{"formula": "(0 1 0)-oriented CoNiSi2 surface", "sg": "Pmc2_1", "case": "5.8 Å slab", "xc": "DFT-PBE", "electron work function [eV]": 4.29}
{"formula": "TaNb2N3", "sg": "P-6m2", "case": "neutral niobium-site vacancy (VNb), relative to the pure elements, supercell of 24 atoms", "xc": "MACE-MPA-0 (machine-learned potential)", "formation energy [eV]": 2.51}